First-principles data

* rhombohedral AgCu in R-3m, (11-20) surface plane, slab thickness = 5.5 Å: DFT-PBEsol computed band-gap energy 0.00 eV
* Ca2Pd4InSn in P-3m1, (10-10) surface, 3.9 Å film: DFT-HSE06 work function 3.38 eV
* Al4PAsSb2 in Cm: DFT-PBEsol harmonic mean of the directional hole effective masses 0.222 mₑ, arithmetic mean of the Voigt and Reuss shear moduli 34.46 GPa, Hill-averaged Young's modulus 87.77 GPa, Poisson's ratio (Voigt–Reuss–Hill average) 0.274, empirically predicted hardness H_V 5.203 GPa
* tetragonal Co4Cu in I4/m: MEAM (force field) second-order elastic constant C44 87.29 GPa, Poisson's ratio (Voigt–Reuss–Hill average) 0.314, polycrystalline longitudinal elastic wave velocity v_l 5.490 km s⁻¹, transverse acoustic velocity v_T in polycrystalline form 2.861 km s⁻¹, θ_D from the mean sound velocity 424.1 K
* monoclinic Ge4Se3Te in P21/m, two-dimensional (2D) nanosheet, N = 2 layers: DFT (LDA) ionisation energy 4.36 eV
* triclinic CoSb2F12 in P-1: r²SCAN+rVV10 unit-cell parameter a 4.943 Å, b lattice parameter 5.355 Å, cell length c 8.512 Å, calculated density 4.605 g cm⁻³, avg. NN distance r_NN 1.905 Å, average interlayer spacing 8.121 Å
* Pd6InBi2, (10-10) film, about 13 Å thick (on the ordered crystal's own axes): DFT-HSE06 DOS near E_F (about ±0.2 eV) 0.234 states/eV per atom
* monoclinic BaWO4 in C2/c, tungsten-site arsenic, 1/4 substitution: DFT-r2SCAN substitutional energy 6.07 eV